- Ca₂TaMoO₆ (P2₁/m, monoclinic): r2SCAN+U bulk modulus 172 GPa
- K6PaO6 (R-3): r2SCAN meta-GGA bulk modulus 26 GPa
- fingerite (Cu₁₁V₆O₂₆): r2SCAN meta-GGA bulk modulus 82 GPa
- Fe4Rh5In (P4/mmm): r2SCAN meta-GGA bulk modulus 199 GPa
- SrRhIrO6 (P312): r2SCAN meta-GGA bulk modulus 103 GPa
- AgInTeSe (R3m): r2SCAN+rVV10 bulk modulus 48 GPa
- orthorhombic strontium digermanide: r2SCAN meta-GGA bulk modulus 36 GPa
- BaSbO(BO₃) (Pnma, orthorhombic): r2SCAN meta-GGA bulk modulus 54 GPa